surface step Ir(COD)* + O* → Ir* + cyclo[CH(O)CH2CH2CHCHCH2CH2CH]* on Ir(100), cod: 1,5-cyclooctadiene by r2SCAN+rVV10//rev-vdW-DF2 (remark: this method puts whole depositions too far uphill) -> reaction energy at infinite separation of the adsorbed species 0.84 eV